Simulation summary

| compound | system | theory | remark | core-level Ti 2p3/2 binding-energy shift (relative to the substrate's own line) [eV] |
|---|---|---|---|---|
| clean (100) surface of TiN | surface Ti atom (bonded to 5 N, and to O of the adsorbate; 0.1 Å below the adsorbate-free surface's top heavy atom) beside intact adsorbed MeOH, adsorbed at a surface density of 0.86 × 10¹⁴ per cm² | RPBE ΔSCF on r2SCAN+rVV10 geometries | its lab check passed, but had no case like this | 0.12 |